Computed values

crystal  symmetry  method  theoretical band gap [eV]
NiAgAs  F-43m  HSE12  0.00